Simulation summary

crystal  symmetry  case  functional  remark  result
Cl8 Mn1 Ti3  P-3m1, no. 164  temperature: 300  Boltzmann equation in r2SCAN+U+rVV10  without scattering by spins  orientation-averaged phonon thermal conductivity at 300 K calculated with vdW-corrected r²SCAN+U 6.1 W/(m·K); minimum over directions of the lattice thermal conductivity κl at 300 K from Boltzmann transport using r2SCAN with a Hubbard U correction 0.93 W/(m·K); r2SCAN+U Boltzmann-transport phonon thermal conductivity anisotropy factor (highest/lowest direction) at T = 300 K 9.38
delafossite CuCoO₂  R-3m, no. 166  temperature: 300  Boltzmann equation in r2SCAN+U+rVV10  -  orientation-averaged phonon thermal conductivity at 300 K calculated with vdW-corrected r²SCAN+U 124.70 W/(m·K); minimum over directions of the lattice thermal conductivity κl at 300 K from Boltzmann transport using r2SCAN with a Hubbard U correction 123.74 W/(m·K); r2SCAN+U Boltzmann-transport phonon thermal conductivity anisotropy factor (highest/lowest direction) at T = 300 K 1.01; mean phonon Γ/ω at 300 K (r2SCAN+U BTE) 1.10 %; relative contribution of phonon coherences to the lattice thermal conductivity at 300 K (BTE, r2SCAN+U) 0.00 %